DFT results

According to r²SCAN+rVV10, Na2Ag3Br8 in C2/m, #12 has an E_form of -0.71 eV/atom.

At the r²SCAN+rVV10 level, Tl4BrCl3 in Pmmm, #47 shows an E_form of -1.15 eV/atom.

At the r²SCAN level, YSc2Pt9 in P4/mmm, #123 shows an E_form of -1.09 eV/atom.

At the r²SCAN level, Ca2MnIr2 in Immm, #71 shows an E_form of -0.45 eV/atom.

At the r²SCAN level, CrB-type SrGe in Cmcm shows an E_form of -0.72 eV/atom.

At the r²SCAN level, Mg5ZnSn4 in P4/mmm shows an E_form of -0.03 eV/atom.

According to r²SCAN+rVV10, NiMn2Se3 in P21/m, #11 has an E_form of -0.64 eV/atom.

At the r²SCAN+U level, K3V2MoO8 in P-3m1, #164 shows an E_form of -2.37 eV/atom.